First-principles data

When rhombohedral In2NAs [R3m, #160] (+3% (11-20) biaxial strain, out-of-plane dimension fixed) is calculated with optB88-vdW, the D(E) averaged from about 0.2 eV below to about 0.2 eV above E_F is 0.228 states/eV per atom.
We ran DFT-PBEsol on GaAlP2 [P2/m] and found that its lowest optical phonon frequency at Γ (imaginary shown as negative) is 71.99 cm^-1.
When hexagonal ReMo3S8 [P-6m2, #187] ((0001) plane strained biaxially by +2%) is calculated with PBE+D3(BJ), the average volume per atom is 17.7 Å3/atom.
We ran DFT-PBE on B1 YAs (under 1.5 GPa) (remark: without LO-TO splitting) and found that its top zone-centre optical mode is 185 cm^-1.
When trigonal Ge3Si [P-3m1, #164] is calculated with RPBE, the lowest optical phonon frequency at Γ (imaginary shown as negative) is 54.48 cm^-1.
When monoclinic NiPtO4 [C2/m, #12] ((100) plane strained biaxially by -1%) is calculated with PBE+D3(BJ), the unit-cell edge length a is 8.958 Å, the cell length b is 2.966 Å, the cell length c is 5.114 Å, the theoretical density is 7.934 g/cm³, the average distance from each atom to its closest neighbor is 1.918 Å and the d_min(O–first shell) is 1.885 Å.
We ran DFT-r2SCAN on MgCd2Zn3O6 [Cm] (+1.2% biaxial strain in the (100) plane) and found that its unit-cell edge length a is 12.21 Å, its cell length b is 3.382 Å, its cell length c is 8.028 Å, its theoretical density is 5.606 g/cm³, its average distance from each atom to its closest neighbor is 2.014 Å and its d_min(Cd–first shell) is 2.180 Å.
When monoclinic AlGaAs2 [Cm, #8] is calculated with r2SCAN+D3(BJ), the E_form is -0.51 eV atom⁻¹.